Calculations on Rh on Si's site in beta-Si3N4 (space group P63/m) (charge +1) with r2SCAN meta-GGA (remark: such values missed their lab check) yield an initial-state N 1s core-level binding energy shift relative to the pristine crystal for an atom 1.8 Å from the defect center of 2.31 eV, an initial-state N 1s core-level binding energy shift relative to the pristine crystal, averaged over 2 atoms at 1.9 Å from the defect center (lower value of 2 inequivalent site types at that distance) of 1.17 eV, a N 1s BE(defective) − BE(pristine), initial state only, single atom, higher-valued of 2 kinds of site at 1.9 Å from the defect centre of 1.44 eV, an initial-state N 1s core-level binding energy shift relative to the pristine crystal for an atom 2.7 Å from the defect center of 1.31 eV, an initial-state contribution to the N 1s XPS binding-energy shift from the pristine crystal, averaged over 2 atoms 3.3 Å from the defect centre of 0.62 eV and an initial-state contribution to the N 1s XPS binding-energy shift from the pristine crystal, averaged over 2 atoms 4.0 Å from the defect centre of 0.65 eV.